Calculated properties

PBE gives the vanadium cobalt tin silicide V4Co4SnSi3 in P-43m, cubic (remark: doubtful) a static permittivity of 46.4.
PBEsol gives the (010) surface of platinum nickel silicide PtNiSi2 in Pmc21, orthorhombic (slab thickness = 5.8 Å) a surface energy of 2.30 J/m².
PBE predicts that Mg2AsI in R3m, rhombohedral has a lattice constant a of 4.461 Å, a lattice constant c of 23.03 Å, a density of 3.144 g/cm³, a mean distance to the nearest neighbour of 2.631 Å and a shortest distance between two atoms of 2.488 Å.
LDA predicts that tin at the aluminum position (SnAl) in aluminum nitride AlN (1 of 18 replaced) has a net spin moment of the cell of 0.926 μB and a largest spin moment on one atom of 0.440 μB.
PBE gives nickel at the cobalt position (NiCo) in cubic Laves phase Co2Ta (1 of 16 replaced) (remark: doubtful) a net spin moment of the cell of 4.595 μB.
r2SCAN predicts that scandium at the hafnium position (ScHf) (site 1 of 2) in hafnium niobium carbide Hf3Nb2C5 in R-3m, rhombohedral (16.7% Sc-doped) has a lattice constant a of 3.230 Å, a mean distance from the doped site to its 6 nearest neighbours of 2.336 Å and a change in volume per atom of 0.051 %.
PBE+D3(BJ) gives Se substituting for Te (site 3 of 3) in BiTe in P-3m1 (16.7% Se) a theoretical gap between filled and empty levels of 0.126 eV.
r²SCAN+D3(BJ) gives a sheet of TaZrS2Se2 in Pm, monoclinic (1-layer slab) (remark: doubtful) a work function of 5.17 eV.
PBEsol gives the (001) surface of W-Mo compound WMo in P21/m, monoclinic (slab thickness = 15.4 Å) a mean distance to the nearest neighbour of 2.627 Å, a distance between the film's outermost nuclei of 13.73 Å and a shortest distance between two atoms of 2.501 Å.
LDA predicts that the (110) surface of beryllium zinc oxide BeZnO2 in I-42d, tetragonal (slab thickness = 6.0 Å) (remark: doubtful: it includes the strain energy of another functional's geometry) has a surface energy of 1.75 J/m².
PBEsol+D3(BJ) gives a sheet of BiSb3O2S4 a theoretical band gap of 1.81 eV.
PBEsol gives the (110) surface of Ag-Cd compound Ag2Cd in Immm, orthorhombic (slab thickness = 9.8 Å) a density of states within about 0.2 eV of the Fermi level of 0.350 states/eV per atom.
LDA gives arsenic at the phosphorus position (AsP) (site 1 of 2) in magnesium phosphide Mg3P2 in Ia-3, cubic (1 of 16 replaced) a lattice constant a of 11.91 Å, a mean distance from the doped site to its 6 nearest neighbours of 2.609 Å and a change in volume per atom of 0.549 %.
PBE gives a neutral arsenic vacancy (VAs) (site 1 of 5) in Al8P3As5 in Cm, monoclinic (32-atom cell, chemical potentials of the pure elements) a defect formation energy of 3.80 eV.
PET-OMat-S (machine-learned potential) gives the SnSiGe2(11-20) surface in R3m, rhombohedral (H-terminated 4.1 Å slab) a surface energy relative to the bulk and H2 molecules of 0.175 J/m².
LDA gives indium at the tin position (InSn) in tin silicide SnSi3 in P-4m2, tetragonal (25% In-doped) a lattice constant a of 3.963 Å, a lattice constant c of 5.785 Å, a mean distance from the doped site to its 4 nearest neighbours of 2.526 Å and a change in volume per atom of -0.196 %.
PBE predicts that a neutral Al-on-As antisite (site 1 of 3) in Al3PAs2 in C222 (24-atom cell) has a mean outward shift of the defect site's first shell of neighbours of 0.097 Å and a largest shift of a host atom of 0.115 Å.
LDA predicts that V2CN in P4/mmm, tetragonal has an energy of formation of -1.02 eV per atom.
PBEsol gives TaMo4 in R-3m a density of states within about 0.2 eV of the Fermi level of 0.471 states/eV per atom.
PBE predicts that the θ-Al2O3(001) surface (slab thickness = 11.0 Å) has an electron affinity of 3.87 eV. Experiment gives Al2O3 (phase not stated) an electron affinity of 1 eV.
PBE gives WTaGe2Si2 in Amm2, orthorhombic (remark: doubtful: it includes the strain energy of another functional's geometry) an energy of formation of -0.18 eV per atom.
optB88-vdW predicts that a sheet of 1T-TiSe2 (2-layer stack) has a density of states within about 0.2 eV of the Fermi level of 0.294 states/eV per atom.
rev-vdW-DF2 gives a sheet of CdSiCl6 in R3, rhombohedral (2-layer stack) (remark: doubtful) an electron affinity of 4.07 eV.
PBEsol gives the beta-GaInO3(100) surface (slab thickness = 12.7 Å) a surface energy of 0.50 J/m².